{"compound": "HF2⁻-induced Si–C bond scission in Si(OH)3–CH3 (low-k OSG cluster model) in aqueous solution", "system": "with 2 extra explicit water molecules and 1 M etchant, via an associative route", "method": "ωB97M-V/SMD//B3LYP-D4", "remark": "this method missed its lab check", "relative Gibbs energy of the pre-reactive complex (25 °C, separated reactants as zero) [kJ mol⁻¹]": 6.0, "relative Gibbs energy of TS1 (Si-F formation, 25 °C, separated reactants taken as zero) [kJ mol⁻¹]": 53.9, "Gibbs free energy of the intermediate (adduct) relative to the separated reactants at 25 °C [kJ mol⁻¹]": 42.7, "ΔG‡(TS2) with respect to the separated reactants for Si–C scission with H transfer at 25 °C [kJ mol⁻¹]": 149.6, "Gibbs free energy of the product complex relative to the separated reactants at 25 °C [kJ mol⁻¹]": -90.9}
{"compound": "a-InGaZnO4 at a low density of 5.24 g/cm³", "system": "O atom (bonded to 2 Ga and 1 Zn; 3.98 Å from the defect) at an O vacancy (charge +2; the missing O was bonded to 1 In and 2 Ga; nearest metals Ga at 2.0 Å, In at 2.6 Å, Zn at 2.8 Å, Ga at 2.8 Å and Ga at 3.2 Å)", "method": "r²SCAN", "remark": "such values missed their lab check; a learned potential made the glass; includes a lasting rearrangement of the glass; the sign means little, as η is near 1", "¹⁷O C_Q [MHz]": 5.26, "η_Q": 0.95}
{"compound": "diamond(100)(2×1) with each dimer atom capped by one H", "system": "etch step (*C)2CH2 + H(g) → (*C)CH3 + *C• (H• breaking the C-C back bond; once the site has reacted with 1 H2), 1.01 nm² surface cell", "method": "HSE06-D3(BJ)//r²SCAN+rVV10", "remark": "this method missed its lab check on barriers; semilocal DFT tends to lower or remove radicals' barriers", "barrier height measured from the adsorbed state [eV]": 1.54, "energy of the TS referenced to the separated reactants [eV]": 1.51, "transition-state energy relative to the final state, E_TS − E_FS [eV]": 1.44, "overall barrier (largest rise from any state to a later one) [eV]": 1.54}
{"compound": "bare AlSb(110) surface", "system": "reaction Zn(C2H5)2(g) → ZnC2H5* + C2H5* (dissociative adsorption; ZnC2H5 goes to the Sb atom and C2H5 to the Al atom) at two bonded surface atoms (bare Al and bare Sb), 1.61 nm² surface cell", "method": "RPBE//r²SCAN+rVV10", "remark": "not checked against measurements", "adsorption energy before reaction (negative if bound) [eV]": 0.07, "reaction energy from separated reactants to product [eV]": -0.60}
{"compound": "vapor-phase conversion of Al(CH3)3 to Al(CH3N(CH3)NH)(CH3)2 by protonolysis with (CH3)2NNH2 (byproduct CH4)", "method": "CCSD(T)//ωB97X-D3(BJ)", "remark": "the same calculation in ωB97M-V missed its lab check on activation energies", "singlet TS enthalpy relative to isolated reactants (T = 298 K) [kJ mol⁻¹]": 11.5}
{"compound": "Ru diffusion along the coincidence interface of Rh(111) with Si-terminated 3C-SiC(111)", "system": "matched at 4:3 surface cells, rotated by 30°, SiC strained by 0.7% and 0.7%", "method": "PBEsol", "remark": "the same calculation in r2SCAN missed its lab check; an idealized interface", "migration barrier of the Ru_Rh–V_Rh complex in the [-101] direction [eV]": 2.12, "migration barrier of the Ru_Rh–V_Rh complex in the [1-21] direction [eV]": 2.12}
{"compound": "subsurface F migration toward the (111) surface of Mo", "system": "5 F adatoms per cell (9.7 per nm²), the least tightly bound one going from its lowest-energy absorbed state 2.15–4.3 Å deep to the lowest-energy one up to 2.15 Å deep, the rest staying on the surface", "method": "BEEF-vdW + harmonic transition-state theory on rescaled rev-vdW-DF2 geometries and vibrations", "remark": "not checked against measurements; metastable, as a structure with another adatom moved lies lower", "decimal logarithm of the rate constant k in reciprocal seconds at 200 °C": 10.7, "decimal logarithm of the rate constant k in reciprocal seconds at 300 °C": 11.1, "decimal logarithm of the rate constant k in reciprocal seconds at 400 °C": 11.4}
{"compound": "α-cristobalite SiO2(101) with 4.9 single silanols per nm²", "system": "N atom (in C6H17N3Zr; bonded to 2 C and Zr; N-C 1.35 to 1.46 Å, N-Zr 2.10 Å) of the adsorbed product of the step O-Zr(NMe2)3* + H → O-Zr(NMe2)2(NMeCH2)* + H2 (earlier: Zr(NMe2)4 binds at O-H and loses NMe2 as HNMe2), coverage 0.61 per nm²", "method": "r²SCAN ΔSCF on r²SCAN+rVV10 geometries", "remark": "not checked against measurements; the product may have lower forms", "N 1s core-level shift relative to N bonded to 2 C and Zr in gas-phase Zr(NMe2)4 [eV]": 0.57, "N 1s core-level shift excluding final-state screening (vs. N coordinated to 2 C and one Zr in Zr(NMe2)4 gas) [eV]": 1.32, "final-state component of the N 1s XPS shift relative to N with 2 C and Zr neighbors in gaseous tetrakis(dimethylamido)zirconium [eV]": -0.75}
{"compound": "elemental rhodium", "space_group": "Fm-3m", "system": "Mn_Rh-O_i pair, 108-site supercell, pair distance 1.81 Å, no shared host neighbors, O coordinated to 3 Rh", "method": "r²SCAN", "shortest O-Rh interatomic distance [angstrom]": 1.93}
{"compound": "single Ta-for-W substitution in a freestanding 2H-WS2 monolayer strained in plane to ε_xx = ε_yy = −2%", "method": "rev-vdW-DF2", "remark": "depends on the cell's size; a carrier spreads over the cell; a lower bound, as the guest's own compounds aren't counted; not checked against measurements", "E_f (q = 0, W-rich, μ_Ta = μ(bcc Ta)) [eV]": -0.28, "E_f (q = 0, S-rich, μ_Ta = μ(bcc Ta)) [eV]": -2.73}
{"compound": "Si dangling bond (backed by three C) with added SH near the interface of SiO2 on the polar faces of 4H-SiC (model 3)", "system": "0.7 Å into the 4H-SiC from its (0001) silicon-face interface with SiO2 (interface 1)", "method": "HSE06", "remark": "one site in one model; one charge is only metastable; a lower structure may be missing; the passivant also bonds to other atoms; its rebonding leaves an atom further out short of a bond; its depth differs with its charge; this method missed its lab check", "+2/0 CTL referenced to the 4H-SiC VBM [eV]": -0.27}
{"compound": "m-hafnium(IV) oxide", "system": "defect pair of a F-on-O substitution and a La-on-Hf substitution, charge +1, spin 1/2, on the O site with 3 Hf at a mean 2.08 Å, about C1 symmetry, nucleus: F with 2 Hf at 2.08 to 2.23 Å and 1 La at 2.32 Å, part of the defect, 3.11 Å from the atom with the most spin", "method": "r²SCAN on HSE06 geometries", "spin density integrated over the atom's Voronoi cell [electrons]": 0.000}
{"compound": "rutile TiO2 with 2 Y for Ti and 1 Mo for Ti in 16 formula units", "system": "lowest arrangement found, stress-free, space group P1, the ideal rutile cell's axes a ≤ b, single domain at 0 K and fixed strain", "method": "r²SCAN+rVV10 with PBEsol's Born charges and ε∞", "remark": "this method missed its lab check; the rutile cell is partly reconstructed; the rutile cell can't hold a distortion that may lower it; the cell is polar, so this may be a frozen ferroelectric's response; undoped rutile TiO2 comes out much too soft", "average total (electronic + ionic) dielectric constant": 148, "a-axis static dielectric constant": 136, "static ε_r along b": 135, "c-axis static dielectric constant": 172}
{"compound": "w-ZnO:Cd with Cd at 8.33% of cation sites", "system": "single-domain (0001) epitaxial film, +1% biaxial strain, alloy modeled by one Zn44Cd4O48 SQS", "method": "PBEsol", "remark": "not checked against measurements; the gap is narrow, which makes responses unsure", "stiffness matrix element C11 [GPa]": 192, "stiffness matrix element C12 [GPa]": 117, "stiffness matrix element C13 [GPa]": 104, "stiffness matrix element C33 [GPa]": 186, "stiffness matrix element C44 [GPa]": 36}
{"compound": "one added water molecule, intact or split into two hydroxyls, in amorphous Ga-Zn oxide (Ga:Zn = 1:2)", "system": "at a site beside a void where it rests at charge 0 as two hydroxyls, with O bonded to Ga at 1.92 Å, Zn at 2.00 Å, Zn at 2.19 Å, and O bonded to Ga at 1.86 Å, Zn at 1.95 Å, Fermi level at the conduction band minimum, against water vapour", "method": "HSE06 (relaxed in HSE06)", "remark": "a learned potential made the glass; not checked against measurements, and a related check on crystals missed; without dispersion; one site in one model", "defect formation energy, q = 0 [eV]": -1.09}
{"compound": "wurtzite zinc monoxide", "space_group": "P63mc", "system": "interstitial Na atom, q = +1, defect density 1×10²⁰ cm⁻³, without phonon-carrier scattering", "method": "HSE06 (partly with r²SCAN force constants) + T-matrix and Boltzmann transport", "remark": "the same calculation in r2SCAN missed its lab check on dopants that give free carriers; the defect's scattering is probably a little low; the longest shear waves are probably too slow", "average inverse phonon lifetime due to defects at 0.5 THz [ns⁻¹]": 0.030, "average inverse phonon lifetime due to defects at 1 THz [ns⁻¹]": 0.43}
{"compound": "MgO", "space_group": "Fm-3m", "system": "Tc on Mg's site, charge +3, spin 1, about D4h symmetry", "method": "HSE06", "net spin magnetization summed over all Mg sites [electrons]": 0.02, "net spin magnetization summed over all O sites [electrons]": 0.43, "net spin magnetization summed over all Tc sites [electrons]": 1.55}
{"compound": "interstitial H in amorphous In-Mg oxide (In:Mg = 5:1)", "system": "mean over samples, Fermi level at the conduction band minimum, against ½H2", "method": "HSE06", "remark": "a learned potential made the glass; not checked against measurements", "minimum formation energy among the sites for charge +1 [eV]": -1.45, "formation energy at the most stable site in charge state -1 (hydride only at charge -1) [eV]": 1.12}
{"compound": "H_i in the interfacial region of HfO2 on Ge(001)", "system": "2.3 Å into the Ge from interface 2 (lower Ge(001) face against HfO2), q=+1 bonding 2 Ge, q=-1 bonding 1 Ge", "method": "r²SCAN", "remark": "one site in one model; its depth differs with its charge; the same calculation in HSE06 missed its lab check", "effective electron correlation energy, U_eff, of the defect in charge state 0 [eV]": -1.20}
{"compound": "the reaction SiHCl3* → SiCl3* + H* on Ni-terminated δ-Ni2Si(100) (axes b < a < c) precovered with 2.9 PF3 per nm²", "system": "1.05 nm² cell", "method": "harmonic transition-state theory on optB88-vdW//rev-vdW-DF2", "remark": "the same calculation in rev-vdW-DF2 missed its lab check on clean surfaces' barriers; the layer rearranges into a higher form than its reference, and a lower one may exist; an adsorbed state may be short-lived; it may split as it lands", "lg(k_fwd/s⁻¹) at 200 °C": 12.9, "lg(k_fwd/s⁻¹) at 300 °C": 12.9, "lg(k_fwd/s⁻¹) at 400 °C": 13.0}
{"compound": "polar orthorhombic (Pca21) Hf0.5Zr0.5O2 with Zn on 3.12% of the cation sites and W on 3.12% of the cation sites", "system": "stress-free, one quasi-random Hf15Zr15ZnWO64 cell, uniform polarization reversal with the polar and spacer layers swapping roles", "method": "PBEsol", "remark": "not checked against measurements; another path to the same state is lower", "energy barrier to polarisation reversal, ΔE_b [meV per formula unit]": 77.6}
{"compound": "gaseous SiBrI2", "system": "name: bromodiiodosilyl radical", "method": "G0W0@ωB97X-D3(BJ)//ωB97X-D3(BJ)", "remark": "not checked against measurements", "IE of occupied level 13, numbered from the top with degenerate levels merged [eV]": 16.1, "IE of occupied level 14, numbered from the top with degenerate levels merged [eV]": 16.6, "IE of occupied level 15, numbered from the top with degenerate levels merged [eV]": 21.4, "IE of occupied level 16, numbered from the top with degenerate levels merged [eV]": 22.1, "IE of occupied level 17, numbered from the top with degenerate levels merged [eV]": 24.7}
{"compound": "the reaction (CH3)3CNH2* → CH3C(CH2)(CH3)NH2* + H* on Ir(111) precovered with 1.9 hfac per nm²", "system": "1.61 nm² cell, hfac: hexafluoroacetylacetonate", "method": "optB88-vdW//rev-vdW-DF2", "remark": "the same calculation in rev-vdW-DF2 missed its lab check on clean surfaces' barriers; any barrier to entering the layer is left out", "E_TS relative to the gas-phase reactant [eV]": -1.39}
{"compound": "antipolar orthorhombic (Pbca) HfO2 with Si on 3.12% of the cation sites and Ti on 3.12% of the cation sites", "system": "stress-free, one quasi-random Hf30SiTiO64 cell", "method": "r²SCAN+rVV10", "ECN(Si)": 4.7, "average length of bonds to Si [angstrom]": 1.769, "ECN(Hf)": 6.8, "average length of bonds to Hf [angstrom]": 2.130, "ECN(Ti)": 6.3, "average length of bonds to Ti [angstrom]": 2.034}
{"compound": "NH2 adsorbed on Ru(0001) precovered with 6.9 Cl per nm²", "system": "1.02 nm² cell", "method": "optB88-vdW//rev-vdW-DF2", "remark": "the same calculation in rev-vdW-DF2 missed its lab check on clean surfaces", "formation energy relative to NH3(g) and H2(g) [eV]": -0.17, "adsorption energy relative to that on the clean surface (positive = destabilized) [eV]": 0.56}
{"compound": "cubic scandium sesquioxide", "space_group": "Ia-3", "system": "interstitial K atom", "method": "r²SCAN with HSE06 band edges", "remark": "the carriers may be the host's own; a lower state may be missing; the host's gap may be too narrow; the carriers probably lie mostly on the host's atoms", "trap level E_t − E_v (1+/0) [eV]": 4.71, "trap depth E_c − E_t (1+/0) [eV]": 0.99}
{"compound": "Cu_Al at the coincidence-site-lattice interface between Al-terminated θ-CuAl2(001) and N-terminated WC-type TaN(0001)", "system": "substituting for Al 2.7 Å from the interface plane, one antisite atom per 1.08 nm², matched at 3:15 surface cells, rotated by 15°, TaN strained by 0.1% and -3.7%", "method": "r²SCAN", "remark": "not checked against measurements; an idealized interface, with no sites tried inside the TaN", "ΔE_seg from a substitutional site in bulk CuAl2 (negative = attractive) [eV]": -0.51}
{"compound": "amorphous oxide with a metal composition of In:Ga:Zn = 3:2:1", "system": "O atom (bonded to 2 In, 1 Ga and 1 Zn; 3.50 Å from the defect) at an O vacancy (charge +2; the missing O was bonded to 1 In, 1 Ga and 1 Zn; nearest metals Ga at 2.2 Å, In at 2.5 Å, Zn at 2.6 Å, In at 3.1 Å and Ga at 3.5 Å)", "method": "HSE06 on r²SCAN geometries", "remark": "such values missed their lab check; a learned potential made the glass", "¹⁷O C_Q [MHz]": -2.84}
{"compound": "α-beryllium monoxide", "system": "interstitial K diffusion, path: the lowest for long-range travel within one plane, charge +1", "method": "r²SCAN", "remark": "not checked against measurements", "lowest eigenvalue of the saddle-point elastic dipole tensor relative to the orientation-averaged ground state (positive for lattice expansion) [eV]": -10.2, "intermediate principal component of the activation elastic dipole, saddle point minus orientation-averaged ground state (positive if it expands the crystal) [eV]": -7.5, "highest principal value of the activation elastic dipole tensor (saddle point minus orientation-averaged ground state, positive for expansion) [eV]": 18.6}
{"compound": "a Si vacancy near the interface of Si3N4 on Si(001)", "system": "9.3 Å into the Si from interface 1, at a site bonded to 4 Si", "method": "HSE06", "remark": "one site in one model; a nearby site is lower; a lower state of another sort isn't counted; this method missed its lab check", "Fermi energy relative to the Si VBM at which charge states +1 and 0 are equally stable [eV]": 0.26, "E_CBM(Si) − ε(+1/0) [eV]": 0.86, "ε(+1/0) − E_VBM, a-Si3N4 [eV]": 1.84, "trap depth below the conduction band of amorphous Si3N4, +1/0 transition [eV]": 2.61}
{"compound": "4H-carborundum", "system": "defect pair of antisite C on the Si sublattice and a P-on-Si substitution, 4H polytype, charge 0, spin 1/2, on the quasi-cubic site of Si and the quasi-cubic site of Si, about C1 symmetry, nucleus: C with 1 P at 1.71 Å and 2 Si at 1.82 to 1.83 Å, 2.64 Å from the atom with the most spin", "method": "DD-PBE0 on HSE06 geometries", "remark": "this charge is never the stable one", "isotropic ¹³C hyperfine coupling constant [MHz]": 42.2, "axial component b of the carbon-13 hyperfine tensor (A∥ = a + 2b) [MHz]": 3.57, "spin density integrated over the atom's Voronoi cell [electrons]": 0.041}
{"compound": "bilayer of α-In2Se3-type In2S3 (fourfold side up) on α-In2Se3-type In2S3 (fourfold side down) midway between AbBcA BaCcB and AbBcA CbAaC stacking", "system": "under -2% biaxial strain, stacking listed bottom to top, anions in uppercase", "method": "rev-vdW-DF2", "remark": "not checked against measurements; a layer's own planes slip at some shifts, so it may keep its form only by symmetry", "stacking energy with respect to AbBcA BaCcB [meV per unit cell]": 19.36, "interlayer gap Δz between the interfacial atomic planes [angstrom]": 3.078}